DFT results

HfSiO4 [Cmmm] / HSE03 / theoretical band gap Eg 3.12 eV [experiment: HfSiO4 (amorphous): band gap = 6.0 eV]
WTe2, 2D form, 2L, parallel, top-layer Te over bottom-layer W / HSE06@PBE / theoretical band gap Eg 1.42 eV
WS2, 2D form, two monolayers in the same orientation, sulfur above sulfur / optB88-vdW / theoretical band gap Eg 1.64 eV
HfZrW2C2 [P3m1], 2 + 2 superlattice / DFT (PBE) / theoretical band gap Eg 0.00 eV
CuPt-ordered InGaP2 [R3m] / HSE06@PBE / theoretical band gap Eg 1.21 eV [experiment: band gap = 1.85 eV (CuPt-ordered, 298 K, ordered alloy, smallest gap observed)]
ordered KCl0.5I0.25Br0.25 [P2/c], (2,2) superlattice / PBE0@PBE / theoretical band gap Eg 6.11 eV
CoCu [P4/mmm], 1 + 1 superlattice / r2SCAN meta-GGA / theoretical band gap Eg 0.00 eV
CdCuKS2 [I-4m2] / DFT (PBEsol) / theoretical band gap Eg 0.85 eV
ordered AlSe0.5S0.5, 2D form, 2L, parallel, top-layer Se over bottom-layer S / HSEsol / theoretical band gap Eg 2.47 eV
BiSbSTe2, 2D form / DFT-LDA / theoretical band gap Eg 0.77 eV
AgBaAs [P63/mmc] / DFT (PBEsol) / theoretical band gap Eg 0.00 eV
SnPbSSe [R3m] / B3PW91 / theoretical band gap Eg 0.79 eV
cubic TaAgO3 / r2SCAN meta-GGA / theoretical band gap Eg 2.29 eV
GeSb2Se4, sheet, two layers, turned 180°, Se over a deeper Se / HSE06 hybrid DFT (remark: doubtful: the step to a band edge, which was taken from another method's bands, may not hold here) / theoretical band gap Eg 0.00 eV
CuAlO2 [P3m1] / HSE06 hybrid DFT / theoretical band gap Eg 0.00 eV
MoHfN2 [P-3m1] / DFT (PBE) / theoretical band gap Eg 0.00 eV
SnSb2Se2Te2, 2D form, two monolayers in the same orientation, tellurium above tellurium / HSE06@PBE (remark: doubtful: the gap is so narrow that the bands may be crossed or inverted) / theoretical band gap Eg 0.13 eV
GeC, 2D form, 180°-twisted bilayer, C-on-Ge stacking / DFT-LDA / theoretical band gap Eg 1.79 eV
TaNbSi2C4 [P3m1], 2 + 2 superlattice / WC / theoretical band gap Eg 0.00 eV
HfSe2, 2D form, bilayer, 180° twist, Se above subsurface Se / HSE06+D3(BJ)-ATM / theoretical band gap Eg 1.09 eV
ordered Sn0.25Si0.75 [P3m1] / WC / theoretical band gap Eg 0.00 eV
In2S3, 2D form, bilayer, parallel stacking, S above subsurface S / HSEsol / theoretical band gap Eg 1.53 eV
Al2B2N2AsP [P3m1], (1,1) superlattice / PBE0@PBE / theoretical band gap Eg 1.76 eV
2H-GaCuO2 / HSE06 hybrid DFT / theoretical band gap Eg 2.22 eV [experiment: GaCuO2 (phase not stated): optical gap = 3.6 eV (direct absorption edge, at F and L points)]